Simulation summary

* lone aluminum adatom on suspended monolayer 1H-WS2 with one oxygen dopant replacing an S atom of the upper face: RPBE on r²SCAN+rVV10 geometries (remark: the same calculation in r2SCAN+rVV10 missed its lab check) binding energy (at its deepest site, against the free atom, positive if bound) 0.96 eV, energy relative to the free atom (at the transition state for passing through) 3.81 eV, energy relative to an adatom on the pristine sheet (at its deepest site) -0.45 eV, energy relative to an adatom on the pristine sheet (at the transition state for passing through) 4.32 eV
* Ru(0001) with 8.9 O/nm² on the terrace, etch step *RuO3 + *O → RuO4(g) (the Ru is an adatom, and takes O from the terrace), surface unit cell of 1.01 nm²: rev-vdW-DF2//r²SCAN+rVV10 (remark: not checked against measurements; a higher saddle may lie on the way; a lower path may exist) activation barrier 1.10 eV, reverse barrier (from the adsorbed products) 0.03 eV, overall barrier (largest rise from any state to a later one, desorption included) 3.82 eV
* the gas-phase dissociative electron attachment e⁻ + InHCl2 → InHCl + Cl⁻: ωB97M-V//ωB97X-D3(BJ) (remark: not checked against measurements) thermochemical threshold energy at 0 K 0.37 eV
* gas-phase dissociative electron attachment e⁻ + GeMe3(NH2) → GeMe2(NH2)⁻ + CH3: r²SCAN-D4//ωB97X-D3(BJ) (remark: not checked against measurements) thermochemical threshold energy at 0 K 1.91 eV
* Zn-doped GaN (P63mc, 2.08% of Ga sites substituted, 9.2×10²⁰ cm⁻³), periodic dopants in the neutral charge state, lattice vectors of the r2SCAN-relaxed undoped host, spin-orbit effects omitted: HSE06 on r²SCAN geometries (remark: this method missed its lab check) calculated change in the band gap (undoped host with as many holes in jellium) -0.029 eV, rise of the absorption edge (undoped host with as many holes in jellium) 0.226 eV, optical effective mass (undoped host with as many holes in jellium) 1.30 m_e, unscreened plasma energy (undoped host with as many holes in jellium) 0.985 eV
* polar orthorhombic (Pca21) HfO2 with Pb on 9.38% of the cation sites and compensating vacancies on 4.69% of the O sites, zero pressure, single Hf29Pb3O61 SQS realization, lowest switching path found with all atoms free to move independently, 32 f.u.: HSE06 on r²SCAN+rVV10 geometries (remark: not checked against measurements) switching barrier 62.2 meV per formula unit
* electron-induced dipolar dissociation of gaseous AuCl(PH3) into Cl⁻ and Au(PH3)⁺: r²SCAN-D4//ωB97X-D3(BJ) (remark: not checked against measurements) thermochemical threshold energy at 0 K 7.62 eV
* InGaZnO4 with an amorphous structure, In atom (neighbours O at 2.05, 2.09, 2.36 and 2.43 Å; H at 1.69 Å; nearest metal Ga at 3.12 Å; 1.69 Å from the defect) at an O vacancy holding two H (charge 0; as two H on metals; the missing O was bonded to 2 In and 1 Ga; nearest metals In at 2.0 Å, Ga at 2.0 Å, In at 2.9 Å, Ga at 3.6 Å and Ga at 3.9 Å): LAK on r²SCAN geometries (remark: such values missed their lab check, which had only other elements; a learned potential made the glass; includes a lasting rearrangement of the glass) quadrupole coupling C_Q of ¹¹⁵In -561 MHz, field-gradient asymmetry η 0.53